DFT results

1. Ge(100)-(2×1):H with one H per dimer atom, MoF6 adsorbed, simulation cell cross-section 1.28 nm²: r2SCAN+rVV10 (remark: an electron probably moves on adsorption) shortest distance from the molecule's F to the surface's Ge 3.13 Å, elongation of the molecule's most stretched Mo-F bond on adsorption 4 %